DFT results

clean W(110) surface, reaction [C2H5O]* + Hf(NMe2)4 → NMe2* + [C2H5O]Hf(NMe2)3 (Hf(NMe2)4 = tetrakis(dimethylamido)hafnium) at a full inhibitor layer of ethanol (bound by EtOH → C2H5O* + ½ H2; 6.7 per nm²), 1.48 nm² cell / r²SCAN+rVV10 (remark: an inhibitor lifts off the surface, over an unknown barrier; an unconfirmed saddle) / Bader net atomic charge of the reacting W at the saddle point: 0.27 e / Bader net atomic charge of the reacting O at the saddle point: -1.23 e / Bader net atomic charge of the reacting Hf at the saddle point: 2.45 e / Bader net atomic charge of the reacting N at the saddle point: -1.18 e